First-principles data

crystal  system  theory  remark  core-level Ga 2p3/2 binding energy (from the vacuum level of the adsorbate-free surface, calibrated to one measured line) [eV]
clean GaN(10-10)  surface Ga atom (bonded to 3 N, and to O of the adsorbate; level with the adsorbate-free surface's top heavy atom) beside intact adsorbed acetylacetone (enol), surface concentration Γ = 1.01 nm⁻²  PBEsol ΔSCF on r²SCAN+rVV10 geometries  its lab check passed, but had no case like this; its calibration, in a metal, may not carry over; at best metastable, as a reacted form is lower  1121.76
clean GaAs(110)  surface Ga atom (bonded to H and 3 As; 0.1 Å below the adsorbate-free surface's top heavy atom) beside the adsorbed product of the step H2 → H* + H* (H2 dissociates at a bond to H), surface concentration Γ = 0.74 nm⁻²  HSE06 ΔSCF on r²SCAN+rVV10 geometries  its lab check passed, but had no case like this; its calibration, in a metal, may not carry over; the product may have lower forms  1121.59
bare β-Ga2O3(010)  surface Ga atom (bonded to 2 O, and to 2 F of the adsorbate; 0.2 Å below the adsorbate-free surface's top heavy atom) beside reacted NF3 (split into NO (with O from the slab, with no bond to the surface) and 3 × F (on Ga)), coverage 0.73 per nm²  r²SCAN ΔSCF on r²SCAN+rVV10 geometries  its lab check passed, but had no case like this; the surface is metastable, as it has a lower form; its calibration, in a metal, may not carry over; other products may be lower  1124.39
amorphous InGaZnO4 with 6.9 OH per nm²  surface Ga atom (bonded to 3 O, and to N of the adsorbate; 1.3 Å below the adsorbate-free surface's top heavy atom) beside the adsorbed product of the step O-Sn(NMe2)3* + H2O → O-Sn(NMe2)2(OH)* + HNMe2 (earlier: Sn(NMe2)4 binds at O-H and loses NMe2 as HNMe2), coverage 0.86 per nm²  HSE06 ΔSCF on r²SCAN+rVV10 geometries  its lab check passed, but had no case like this; one small patch, and a learned potential made the glass; the surface is metastable, as it has a lower form; its calibration, in a metal, may not carry over; the product may have lower forms  1122.15